First-principles data

Calculations on Ru4GeSi in #31 with DFT (PBEsol) yield a cell volume per atom of 13 Å3/atom.
With r2SCAN meta-GGA, we obtain for GeSSe in #10 (remark: doubtful: it includes the strain energy of another functional's geometry) an E_form of -0.2 eV atom⁻¹.
Calculations on a sheet of GeSb2Se4 in R3m (1 layer) with HSE06 hybrid DFT yield a calculated band gap of 0.5 eV.
Calculations on a (11-20)-oriented surface of rhombohedral perovskite CsGeCl3 (11.6 Å film) with HSE06@PBE yield a calculated E_g^dir of 3.630 eV.
With DFT (PBE), we obtain for a (100)-oriented surface of YCuCoP2 in #119 (5.8 Å film) a specific surface energy of 1.4 J/m2.
Calculations on α-Gd with RPBE (remark: doubtful) yield an average DOS within approximately ±0.2 eV of the Fermi level of 0.881 states/eV per atom and a spin polarization near the Fermi level of -17.05 %.
Calculations on LiNO2 in Imm2 with revTPSS yield a calculated E_g^dir of 2.633 eV.
With DFT (PBEsol), we obtain for Mg2PtAg in #123 a bulk modulus B_0 of 94 GPa.